Calculated properties

## Nb₃Zr₂C₂N₃ in I4mm, tetragonal
PET-MAD-S 1.6 (machine-learned potential) results
formation energy per atom: -1.22 eV per atom